First-principles data

reduced-density amorphous InGaZnO4 (ρ = 5.53 g cm⁻³), O atom (bonded to 1 In and 3 Zn at 1.88 to 2.12 Å), defect-free, melt-quenched sample 2 by r²SCAN (remark: such values missed their lab check; a learned potential made the glass) -> ¹⁷O QCC (C_Q) -1.45 MHz, ηQ 0.68